First-principles data

Q: What does r²SCAN+rVV10 give for the etch step (*O)3SiF + H(g) → (*O)2SiF• + *OH (H• breaking the Si-O back bond, from the O side) on α-cristobalite SiO2(101) with a surface F concentration of 4.9 × 10¹⁴ atoms/cm² (cell area 1.63 nm²)?
A: The slab valence band maximum (VBM) including surface states, relative to vacuum, before reaction is -9.39 eV, the E_LUMO − E_vac of the slab before reaction is -2.33 eV and the change in outward dipole moment per cell from the initial surface to the transition state is 0.04 e Å.

Task: estimate the r²SCAN+rVV10 result for the etch step (*Si)2(*SiCl)SiCl + CF3(g) → (*Si)(*SiCl)SiCl(CF3) + *Si• (CF3• breaking the Si-Si back bond) on dimerized Si(100)-(2×1) with one terminal Si-Cl bond per dimer atom (cell area 1.18 nm²) (remark: its k-points omit Γ, so the gap may be too wide).
Answer: slab valence band maximum (VBM) including surface states, relative to vacuum, before reaction -6.21 eV and E_LUMO − E_vac of the slab before reaction -4.71 eV